Calculated properties

- clean β-Si3N4(0001) surface, surface N atom (bonded to 2 Si, and to Si of the adsorbate; 0.2 Å below the adsorbate-free surface's top heavy atom) beside reacted SiF4 (split into F3Si (on N and Si) and F (on Si)), adsorbate coverage of 0.67 per nm²: r2SCAN ΔSCF on r2SCAN+rVV10 geometries (remark: its lab check passed, but had no case like this; the surface is metastable, as it has a lower form; other products may be lower) core-level N 1s binding energy (from the vacuum level of the adsorbate-free surface, calibrated to one measured line) 404.18 eV, core-level N 1s binding-energy shift (relative to the substrate's own line) 1.55 eV, initial-state part of the N 1s shift (relative to the substrate's own line) 1.16 eV, final-state (screening) part of the N 1s shift (relative to the substrate's own line) 0.39 eV